| compound | system | method | E(ε) − E(0) [meV per atom] | average in-plane stress (σ$_{xx}$ + σ$_{yy}$)/2 (tensile > 0) [GPa] |
|---|---|---|---|---|
| cesium silver bismuth chloride double perovskite | -2.4% isotropic strain within the (001) plane | rev-vdW-DF2 | 6.931 | -1.571 |